With PBEsol+U, we obtain for Ag2 O6 Te1 Zn2 in C2/m (at 4 GPa) a computed band gap of 0.7 eV.
With GGA-PBEsol, we obtain for Ga1 Mg2 O6 Pt1 in R3 a mean atomic volume of 10 Å3/atom.
Calculations on Pd3 Ti1 Zn2 in P4/mmm with HSE yield a net spin moment of 0.1 μB per atom.
With GGA-PBEsol, we obtain for InAl3P3Bi in P3m1 (at 1.5 GPa) a mean atomic volume of 24 Å3/atom.
Calculations on Br3 Cl1 F4 K1 Rb3 in Amm2 with GGA-PBEsol yield a mean atomic volume of 25 Å3/atom.
With LDA, we obtain for NaCdAs in P-6m2 a computed band gap of 0.0 eV.
Calculations on Ag2B2SeTe3 in C2 (+3% biaxial strain in the (001) plane) with GGA-PBEsol (remark: doubtful) yield an ε(0) of 13.
In experiments on In0.5Ga0.5P (phase not stated), the band gap is 1.83 eV (p-type layer in tandem cell). With GW (G0W0@PBE), we obtain for ordered In0.5Ga0.5P in P3m1 (at 0.5 GPa) a computed band gap of 1.3 eV.
Calculations on Ca1 Ge1 Te2 in P4/mmm with LDA yield a compression modulus of 53 GPa.
Calculations on Ag1 Co2 Cu1 O4 in P-6m2 (in the AgCuFe2O4 lattice) with HSE yield a computed band gap of 2.1 eV.
Calculations on Ni1 O16 V4 Zn5 in C2/m with MACE-MPA-0 (machine-learned potential) yield a compression modulus of 113 GPa.
Calculations on Al3BNP3 in Cm with r²SCAN yield a mean atomic volume of 16 Å3/atom.
With PET-MAD-S 1.6 (machine-learned potential), we obtain for Al3 Ba1 Si1 in I4mm a C44 of 52.72 GPa, a Poisson's ratio (Voigt–Reuss–Hill average) of 0.240, an aggregate compressional wave velocity VP of 5.489 km s⁻¹, a transverse wave speed cT in a polycrystalline solid of 3.212 km s⁻¹ and a Debye temperature (elastic) of 376.9 K.
Calculations on Ir1 P1 Sb1 in P21/c with r²SCAN yield a formation energy per atom of -0.6 eV atom⁻¹.
Calculations on ordered Sc0.5In0.5N in Pmmn (under uniaxial strain of -2% in the [001] direction) with r²SCAN yield an energy difference ΔE with respect to the unstrained lattice of 5.046 meV/atom and a uniaxial stress σ (positive in tension) of -6.558 GPa.
Calculations on Bi2 Pb3 Se6 in R-3m with rVV10 yield a C13 of 30.60 GPa, a C33 of 56.02 GPa, a C44 of 32.06 GPa and a Poisson's ratio (Voigt–Reuss–Hill average) of 0.263.